DFT results

At the PET-OMat-S (machine-learned potential) level, Ti2NiPd5 (space group I4/mmm) shows a shear sound speed (polycrystalline) of 3.015 km s⁻¹ and an elastic Debye temperature θD of 409.6 K.

According to hybrid DFT (HSE06), Ba4SrO5 (space group I4/m) (+2.25% shear strain between [110] and [001]) has a calculated Eg of 3.49 eV.